Calculated properties

When VSn2S2Se4 [Cm] is calculated with LDA, the computed band gap is 0.00 eV. We ran LDA on GaAlP2 [P-4m2] and found that its calculated density is 3.307 g/cm3, its mean distance to the closest neighbouring atom is 2.346 angstrom, its lattice parameter a is 3.835 angstrom, its c-axis length is 5.417 angstrom and its average distance from the P site to its 4 nearest neighbors is 2.348 angstrom. When Fe2CoPtB2 [Fmm2] is calculated with MACE-MPA-0 (machine-learned potential), the lowest zone-center optical phonon frequency (negative if imaginary) is 41.10 1/cm. When BaCaTi2O6 [P4mm] is calculated with PW91 (remark: doubtful), the directional harmonic mean hole mass ⟨1/m_h*⟩⁻¹ is 1.288 m₀. We ran PBEsol on Ti2VC3 [I4/mmm] and found that its lowest zone-center optical phonon frequency (negative if imaginary) is 258.1 1/cm. When Sc3Ga2N5 [I4/mmm] is calculated with PBE, the lowest zone-center optical phonon frequency (negative if imaginary) is 20.81 1/cm. When Zr2CO [P4/mmm] is calculated with SevenNet-0 (machine-learned potential), the relative energy vs. R-3m ordering is 101.5 meV atom⁻¹. When AlB3N4 [Imm2] is calculated with PBE+D3(BJ), the average volume per atom is 10.3 A^3/atom. We ran WC on LuAl3O6 [R3] (remark: doubtful: it includes the strain energy of another functional's geometry) and found that its E_f is -3.22 eV/atom. When CuGaS2 [P4/mmm] (in the CuGaSe2 lattice) is calculated with PBE, the N(E) within ~0.2 eV of E_F is 0.466 states/eV per atom and the mean magnitude of the group velocity on the Fermi surface is 6.184 10⁵ m/s. We ran SevenNet-l3i5+D3(BJ) (machine-learned potential) on Ta2Se5 [Pbam] (remark: doubtful: it relaxed to a cell whose proportions differ from the given one's by over 8%) and found that its E_f is -0.38 eV/atom. When AlGaAs2 [P3m1] is calculated with RPBE, the m_e* is 0.05 m₀. We ran PBE0@PBE on Mg3CTe [Pm-3m] and found that its computed band gap is 2.08 eV. When NaFeO2 [P41212] (relaxed from P41212) is calculated with PBEsol (remark: not the ground state), the lattice parameter a is 5.550 angstrom, the c-axis length is 7.289 angstrom, the calculated density is 3.279 g/cm3, the mean distance to the closest neighbouring atom is 1.975 angstrom and the shortest distance between iron and a neighbouring atom is 1.872 angstrom. As measured, NaFeO2 (P41212) has a = 5.631, c = 7.377 Å (γ, 1373 K, neutron powder diffraction). As measured, NaFeO2 (phase not stated) has a density of 4.05 g/cm³. When V2CO [R-3m] (-1.5% biaxial strain in the (0001) plane) is calculated with PBE, the N(E) within ~0.2 eV of E_F is 0.550 states/eV per atom, the mean magnitude of the group velocity on the Fermi surface is 3.902 10⁵ m/s, the strain energy is 6.379 meV atom⁻¹ and the mean in-plane stress (negative in compression) is -7.504 GPa. When Eu3Au8Sn4 [P63mc] is calculated with PBE+U, the average volume per atom is 23.7 A^3/atom. When Ba3Cd2As4 [C2/m] (+1% biaxial strain parallel to (100)) is calculated with PBE, the longest Ba–neighbour distance in the first coordination sphere is 4.087 angstrom and the ε_⊥ (normal to the (100) plane) is -0.539 %. When HfSiC2 [R3m] is calculated with LDA (VWN), the computed minimum vertical band gap is 1.198 eV. When GeSi13 [Cm] (-4.5% biaxial strain in the (001) plane, other dimensions held) is calculated with Tersoff (force field), the strain energy is 63.70 meV atom⁻¹ and the mean in-plane stress (negative in compression) is -12.30 GPa. We ran rev-vdW-DF2 on Ba2Bi2Se5 [P-3m1] and found that its calculated density is 6.278 g/cm3, its mean distance to the closest neighbouring atom is 3.079 angstrom, its lattice parameter a is 4.400 angstrom, its c-axis length is 17.16 angstrom and its average distance from the Ba site to its 6 nearest neighbors is 3.236 angstrom. When ZnSiSb2 [P4/mmm] (on the lattice of ZnSiBi2) is calculated with vdW-DF, the N(E) within ~0.2 eV of E_F is 0.495 states/eV per atom. We ran PBE on a sheet of Pt4Tl2Bi3I3 and found that its computed band gap is 1.14 eV. We ran HSEsol on Al5P2As3 [Imm2] and found that its computed band gap is 2.01 eV. When SiGe5N8 [Pm] (uniaxially strained by +2.4% along [010], zero transverse strain) is calculated with PET-OMAD-S (machine-learned potential), the strain energy is 8.718 meV atom⁻¹ and the σ_uniaxial (tensile > 0) is 9.401 GPa. When TaNbO5 [Pmc21] (-0.75% uniaxial strain along [010]) is calculated with PBE (remark: doubtful), the directional harmonic mean hole mass ⟨1/m_h*⟩⁻¹ is 5.046 m₀. When alpha-Mg3Sb2 (uniaxial [0001] strain of -0.8%) is calculated with LDA (remark: doubtful: the gap is so narrow that the bands may be crossed or inverted), the computed band gap is 0.06 eV. Experimentally, unstrained Mg3Sb2 (hexagonal, P-3m1) has a band gap of 0.82 eV. When Ca2H3PO6 [P-62m] (uniaxial [0001] strain of +1.2%) is calculated with PBE0@PBE, the computed minimum vertical band gap is 4.213 eV. When Mg4MnNi [P6222] is calculated with PBE, the E_f is 0.05 eV/atom. We ran PBE on Fe6GeSi [P4/mmm] and found that its E_f is -0.17 eV/atom. We ran rSCAN on cubic ZrN (uniaxial [001] strain of -2.4%) and found that its N(E) within ~0.2 eV of E_F is 0.310 states/eV per atom, its mean magnitude of the group velocity on the Fermi surface is 10.63 10⁵ m/s, its strain energy is 12.30 meV atom⁻¹ and its σ_uniaxial (tensile > 0) is -13.84 GPa. When rhombohedral BiFeO3 [R3c] (+3% uniaxial strain along [0001]) is calculated with PBEsol (remark: not the ground state; doubtful), the strain energy is 3.012 meV atom⁻¹ and the σ_uniaxial (tensile > 0) is 3.110 GPa. We ran PBE on LiCa2BiO4 [P4/mmm] and found that its average volume per atom is 15.0 A^3/atom.